Calculations on GaSeBr (R3m, No. 160) with a calculation of effective masses (r2SCAN on HSE06+D3's structure, without spin-orbit coupling) yield a mean hole mass of 1.31 mₑ, a density-of-states mass of the electrons of 0.20 mₑ, an electron mass in the lightest direction of 0.16 mₑ, an electron mass in the heaviest direction of 0.37 mₑ, an electrons' distance to the next band at their edge of 3.49 eV and a density-of-states mass of the holes of 3.42 mₑ.